We ran r2SCAN+rVV10 on the reaction BH3(g) → BH2* + H* (dissociative adsorption) at the two atoms of one dimer (bare Si and bare Si) on adsorbate-free Si(001)-(2×1) strained biaxially by −3.0% in the surface plane (2.22 nm² cell) and found that its ZPE shift of the forward reaction barrier, from the adsorbed state is -0.05 eV, its ΔE_ZPE of the TS with respect to the separated reactants is 0.06 eV, its ΔZPE_ads before reaction is 0.11 eV and its zero-point energy correction to the reaction energy from the separated reactants to the product is 0.07 eV.
When the reaction O-MoCl4* + HCOOH → O-MoCl3(O2CH)* + HCl (co-reactant's ligand exchange; following O-H* + MoCl5 → O-MoCl4* + HCl; the grafted Mo is bonded to one O of the surface) on α-cristobalite SiO2(101) with single silanols (one OH per surface Si) at 4.9 per nm² (1.63 nm² cell) is calculated with r2SCAN+rVV10, the ZPE shift of the forward reaction barrier, from the adsorbed state is -0.14 eV, the ΔE_ZPE of the TS with respect to the separated reactants is -0.07 eV, the ΔZPE_ads before reaction is 0.06 eV and the change in zero-point energy from the separated reactants to the separated products is -0.10 eV.
We ran r2SCAN+rVV10 on the etch step F2(g) → F (on a further Ge and a further Si) + F (on the site's own Si), with the surface's Ge-Si parted (the first reaction of F2 near the Si-Ge dimer bond of (*Ge)2(*GeF)SiF) on Si0.5Ge0.5(100) 2×1 with a single F bonded to each dimer atom (at a site where one Ge atom starts bonded to F at 1.74, Si at 2.40, Si at 2.41, Si at 2.46 Å, 1.22 nm² cell) (remark: one random arrangement of the alloy; the saddle may be that of another motion) and found that its difference in zero-point energy between the transition state and the adsorbed state (TS minus adsorbed) is -0.01 eV and its ZPVE correction to the saddle-point energy relative to isolated reactants is 0.01 eV.
When the reaction O-H* + Sn(tBu)(NMe2)3 → O-Sn(tBu)(NMe2)2* + HNMe2 (first ligand exchange) on hydroxylated wurtzite ZnO(0001) with 5.6 bridging OH/nm² (1.08 nm² cell) is calculated with r2SCAN+rVV10 (remark: the polar slab has an unscreened field), the ZPE shift of the forward reaction barrier, from the adsorbed state is -0.10 eV, the ΔE_ZPE of the TS with respect to the separated reactants is -0.05 eV, the ΔZPE_ads before reaction is 0.06 eV and the change in zero-point energy from the separated reactants to the separated products is 0.10 eV.
We ran r2SCAN+rVV10 on the etch step (*C)3SiF + HF(g) → (*C)2SiF2 + *CH (HF breaking the Si-C back bond) on 4H-SiC(0001) with a monolayer of H (one on each outermost Si atom) (0.98 nm² cell) (remark: on the hexagonally stacked one of this polytype's two terraces) and found that its zero-point energy term ΔZPE in the reaction barrier from the adsorbed state is -0.09 eV, its ΔE_ZPE of the transition state vs. separated reactants is -0.03 eV, its ZPE correction to E_ads (before reaction) is 0.05 eV and its ZPE correction to the reaction energy (separated reactants → product) is 0.12 eV.
We ran r2SCAN+rVV10 on the reaction N-GaMe2* + H → N-GaMe(CH2)* + H2 (hydrogen abstraction by a radical; following N-H* + GaMe3 → N-GaMe2* + CH4; the grafted Ga is bonded to one N and one NH2 of the surface) on GaN(10-10), with one NH2 on each top Ga and one H on each top N (0.99 nm² cell) and found that its ZPE shift of the forward reaction barrier, from the adsorbed state is -0.12 eV, its ΔE_ZPE of the TS with respect to the separated reactants is -0.05 eV, its ΔZPE_ads before reaction is 0.07 eV and its change in zero-point energy from the separated reactants to the separated products is -0.09 eV.
When the reaction O-H* + WF6 → O-WF5* + HF (first ligand exchange) on hydroxylated α-Al2O3(0001), with 15.3 bridging OH per nm² (1.37 nm² cell) is calculated with r2SCAN+rVV10, the zero-point correction to the activation barrier (from an intermediate) is -0.03 eV, the ΔE_ZPE of the TS with respect to the separated reactants is -0.10 eV, the ΔZPE_ads before reaction is -0.01 eV and the change in zero-point energy from the separated reactants to the separated products is -0.10 eV.
We ran r2SCAN+rVV10 on the ligand transfer F* + GeCl4 → Cl* + GeFCl3, which hands Cl to a top Hf atom (originally bonded to 5 F and 3 O) on fluorinated m-HfO2(-111), F areal density 18.3 × 10¹⁴ cm⁻² (1.31 nm² cell) (remark: the starting site has a lower form; the surface is metastable, as it has a lower form) and found that its difference in zero-point energy between the transition state and the adsorbed state (TS minus adsorbed) is 0.01 eV, its ZPVE correction to the saddle-point energy relative to isolated reactants is 0.02 eV and its zero-point energy correction to the pre-reaction adsorption energy is 0.01 eV.
We ran r2SCAN+rVV10 on the reaction SiH4(g) → SiH3* + H* (dissociative adsorption; SiH3 goes to the P atom and H to the In atom) at two bonded surface atoms (bare In and bare P) on pristine InP(110) (1.47 nm² cell) and found that its vibrational zero-point contribution to the energy barrier from the adsorbed state is -0.04 eV, its change in zero-point energy from the separated reactants to the transition state is 0.00 eV, its ZPE correction to E_ads (before reaction) is 0.03 eV and its zero-point correction to the reaction energy (from the separated reactants to the product) is 0.00 eV.
We ran r2SCAN+rVV10 on the reaction N-H* + SiH(NMe2)3 → N-SiH(NMe2)2* + HNMe2 (first ligand exchange) on AlN(10-10) fully covered by NH2 on the top Al sites and H on the top N sites, one per site (0.93 nm² cell) (remark: other bonds change too) and found that its ZPE shift of the forward reaction barrier, from the adsorbed state is -0.09 eV, its ΔE_ZPE of the TS with respect to the separated reactants is -0.08 eV and its change in zero-point energy from the separated reactants to the separated products is 0.04 eV.
When the reaction RuCp2 → Ru(C5H5)* + C5H5* (dissociative adsorption) on Pt(111), with a quarter layer of O in fcc hollows (2×2) (1.07 nm² cell) is calculated with r2SCAN+rVV10 (remark: its electronic state is in doubt), the ZPE shift of the forward reaction barrier, from the adsorbed state is -0.07 eV, the ΔE_ZPE of the TS with respect to the separated reactants is -0.08 eV, the ΔZPE_ads before reaction is -0.01 eV and the zero-point energy correction to the reaction energy from the separated reactants to the product is -0.05 eV.
We ran r2SCAN+rVV10 on the etch step *AlI2 + *I → AlI3(g) (the Al is an adatom, and takes I from the terrace) on (111) surface of aluminum carrying 3.6 I per nm² on the terrace (1.10 nm² cell) (remark: another form of the site takes a further ligand with no barrier) and found that its ZPVE correction to the reaction barrier is -0.01 eV and its ZPE(separated products) − ZPE(reactants) is 0.00 eV.
When the etch step (*Ge)2GeF2 + HF(g) → (*Ge)GeF3 + *GeH (HF breaking the Ge-Ge back bond; once the site has reacted with 1 HF) on H/Ge(100)-(2×1) with H-Ge-Ge-H dimers (1.28 nm² cell) is calculated with r2SCAN+rVV10, the zero-point energy term ΔZPE in the reaction barrier from the adsorbed state is -0.15 eV, the ΔE_ZPE of the transition state vs. separated reactants is -0.08 eV, the ZPE correction to E_ads (before reaction) is 0.07 eV and the ZPE correction to the reaction energy (separated reactants → product) is 0.01 eV.
When the etch step CF4(g) → CF3 (on 1 O) + F (on 1 Ga and 1 Zn) (CF4 breaking its C-F bond) on unterminated a-InGaZnO4 slab (1.16 nm² cell) is calculated with r2SCAN+rVV10 (remark: one patch of a glass that a learned potential made), the zero-point energy term ΔZPE in the reaction barrier from the adsorbed state is -0.05 eV, the ΔE_ZPE of the transition state vs. separated reactants is -0.03 eV, the ZPE correction to E_ads (before reaction) is 0.02 eV and the ZPE correction to the reaction energy (separated reactants → product) is 0.02 eV.
We ran r2SCAN+rVV10 on the reaction TiCl4 → TiCl3* + Cl* (dissociative adsorption) on clean Rh(111) (0.99 nm² cell) (remark: r2SCAN+rVV10's magnetism here may be an artefact) and found that its ZPE shift of the forward reaction barrier, from the adsorbed state is 0.00 eV, its ΔE_ZPE of the TS with respect to the separated reactants is 0.00 eV, its ΔZPE_ads before reaction is 0.00 eV and its zero-point energy correction to the reaction energy from the separated reactants to the product is 0.01 eV.
We ran r2SCAN+rVV10 on the reaction MoO2Cl2 → MoO2Cl* + Cl* (dissociative adsorption) on Ru(0001), with a quarter layer of O in hcp hollows (2×2) (1.01 nm² cell) (remark: the path was followed in a higher electronic state) and found that its ZPE shift of the forward reaction barrier, from the adsorbed state is -0.01 eV and its ΔZPE_ads before reaction is -0.01 eV.
We ran r2SCAN+rVV10 on the etch step *TaBr3 + *Br → TaBr4(g) (the Ta is an adatom, and takes Br from the terrace) on (110) surface of tantalum carrying 3.3 Br per nm² on the terrace (1.23 nm² cell) (remark: a structure isn't fully relaxed; its electronic state is in doubt; the saddle may be that of another motion) and found that its ZPVE correction to the reaction barrier is -0.01 eV.
We ran r2SCAN+rVV10 on the reaction HfCl4 → HfCl3* + Cl* (dissociative adsorption) on bare Cu2O(111) surface (1.24 nm² cell) (remark: the reference surface relaxed to a lower form) and found that its ZPE shift of the forward reaction barrier, from the adsorbed state is -0.01 eV, its ΔE_ZPE of the TS with respect to the separated reactants is -0.02 eV, its ΔZPE_ads before reaction is 0.00 eV and its zero-point energy correction to the reaction energy from the separated reactants to the product is -0.01 eV.
We ran r2SCAN+rVV10 on the reaction MoO2Cl2 → MoOCl2* + O* (dissociative adsorption) on bare Co(0001) (0.84 nm² cell) (remark: other bonds change too) and found that its zero-point correction to the activation barrier (from an intermediate) is -0.02 eV, its ΔE_ZPE of the TS with respect to the separated reactants is -0.02 eV and its zero-point energy correction to the reaction energy from the separated reactants to the product is -0.01 eV.
When the ligand transfer O* + SOCl2 → O-SOCl* + Cl*, which hands Cl to a top Mg atom (originally bonded to 5 O) on bare MgO(100) surface (1.41 nm² cell) is calculated with r2SCAN+rVV10 (remark: its electronic state is in doubt; the saddle may be that of another motion), the difference in zero-point energy between the transition state and the adsorbed state (TS minus adsorbed) is 0.00 eV and the ZPVE correction to the saddle-point energy relative to isolated reactants is -0.03 eV.
We ran r2SCAN+rVV10 on the etch step (*N)2(*NH)Si(OH) + HF(g) + HF(g) → (*N)2SiF(OH)···*NH2 + HF(g) (HF adding across the Si-N back bond (to *NH), with a second HF as the proton's relay) on β-Si3N4(0001) slab capped with 6.0 OH/nm² and 6.0 NH/nm² (1.50 nm² cell) (remark: the surface is metastable, as it has a lower form) and found that its zero-point energy term ΔZPE in the reaction barrier from the adsorbed state is 0.04 eV, its ΔE_ZPE of the transition state vs. separated reactants is 0.20 eV, its zero-point vibrational energy (ZPVE) correction to the coadsorption energy of the two unreacted molecules is 0.16 eV and its ZPE(separated products) − ZPE(separated reactants) is 0.16 eV.
When the reaction ZnEt2 → ZnEt* + Et* (dissociative adsorption) on bare TiN(100) (1.16 nm² cell) is calculated with r2SCAN+rVV10, the ZPE shift of the forward reaction barrier, from the adsorbed state is -0.04 eV, the ΔE_ZPE of the TS with respect to the separated reactants is -0.05 eV, the ΔZPE_ads before reaction is 0.00 eV and the zero-point energy correction to the reaction energy from the separated reactants to the product is -0.04 eV.
We ran r2SCAN+rVV10 on the reaction SiH2Cl2(g) → SiHCl2* + H* (dissociative adsorption; SiHCl2 goes to the Sn atom and H to the Ge atom) at neighbouring atoms of two dimers in one row (bare Ge and bare Sn) on clean Ge(001)-2×1 (2.56 nm² cell) and found that its ZPE shift of the forward reaction barrier, from the adsorbed state is -0.05 eV, its ΔE_ZPE of the TS with respect to the separated reactants is -0.05 eV, its ΔZPE_ads before reaction is 0.00 eV and its zero-point energy correction to the reaction energy from the separated reactants to the product is -0.01 eV.
When the reaction BCl3 → BCl2* + Cl* (dissociative adsorption) on clean Ir(111) (1.02 nm² cell) is calculated with r2SCAN+rVV10, the ZPE shift of the forward reaction barrier, from the adsorbed state is -0.01 eV, the ΔE_ZPE of the TS with respect to the separated reactants is -0.02 eV, the ΔZPE_ads before reaction is -0.01 eV and the zero-point energy correction to the reaction energy from the separated reactants to the product is -0.01 eV.